Within r2SCAN, Sc3Ti4N8 (I4/mmm) is found to have an E_form of -1.74 eV/atom.
The (20-21) surface of TiTa2Co9 (P-3m1) was studied in r2SCAN, where its electron work function equals 5.02 eV.
Mo4CH2 (Pbam) was studied in PBEsol, where its crystal density equals 9.32 g/cm³, its decomposition energy (negative if stable) equals -27 meV per atom and its DOS at E_F equals 0.38 per eV per atom.
ZnIn2SnSb4 (I-42m) (start: HSE06) was studied in G₀W₀@HSE06 with spin-orbit coupling, where its G₀W₀ margin of the topological class equals 0.20 eV and its E_inv (G0W0, negative for inverted bands) equals 0.20 eV.
WFeB (Pnma) was studied in r2SCAN, where its shear modulus G equals 176.9 GPa and its modulus of elasticity equals 440 GPa.
post-perovskite Fe2O3 (Cmcm) was studied in r²SCAN+U, where its E_form equals -1.53 eV/atom. When Fe2O3 (α, R-3c) is measured, the formation enthalpy is -824.2 kJ/mol (298 K).
Within r2SCAN, WCu3 (P-1) is found to have an atomic volume of 12.6 Å3/atom.
Within r2SCAN, NiP2O6 (C2/c) is found to have a bulk modulus B_0 of 101 GPa.